DFT results

[HSEsol] Ga3PAsSb [P3m1], (11-20) surface, 6.1 Å film: ionization potential (IP) = 5.44 eV